{"compound": "SrCa2As2", "space_group": "P-3m1", "system": "biaxially strained by -1.2% in the (0001) plane", "method": "GGA-PBEsol", "static k value": 14.3}
{"compound": "K2TlGaSe6", "space_group": "Cm", "method": "HSE06 hybrid DFT", "formation enthalpy [eV per atom]": -0.52}